Computed values

## Cu2ZnGeSe2STe (space group P1)
PBEsol+D3(BJ) results
remark: doubtful: it includes the strain energy of another functional's geometry
energy of mixing from Cu2ZnGeS3Te and Cu2ZnGeSe3Te in the Cm structure: 3.210 meV/atom